First-principles data

Mn₂In₂Ge (P3̄m1, trigonal), (010)-oriented surface; r²SCAN; vacuum work function: 4.10 eV
NdCo₂B₂ (I4/mmm, tetragonal), (103)-oriented surface, no spin; r²SCAN; vacuum work function: 3.72 eV
IrB₂ (iridium diboride) (C2/m, monoclinic), (201̄)-oriented surface; r²SCAN; vacuum work function: 4.52 eV
Ba4InI3 (P2/c), (021) surface; r2SCAN+rVV10; vacuum work function: 2.10 eV
ScNb4C4 (I4/m), (001) surface; r²SCAN; vacuum work function: 3.60 eV
Hf₂CuSi₄ (Cmcm, orthorhombic), (010)-oriented surface; r²SCAN; vacuum work function: 4.21 eV
Ni₂HfGe (Cmcm, orthorhombic), (010)-oriented surface, no spin; r²SCAN; vacuum work function: 4.86 eV
bcc yttrium, (100)-oriented surface; r2SCAN+rVV10; vacuum work function: 2.90 eV [experiment: Y (hcp, P63/mmc): work function 3.1 eV (polycrystal)]
ZrNbAl₆ (P4/mmm, tetragonal), (113)-oriented surface; r²SCAN; vacuum work function: 3.95 eV
Ti₆C₅ (C2/m, monoclinic), (131)-oriented surface; r²SCAN; vacuum work function: 3.95 eV
Sm2Ru5Ga9 (I4/mmm), (112) surface; r²SCAN; vacuum work function: 3.49 eV
half-Heusler MgPtSb (F-43m), (110) surface; r²SCAN; vacuum work function: 4.41 eV